Task: estimate the PBE result for Al4NP3 (R3m).
Answer: volume 18.2 Å^3/atom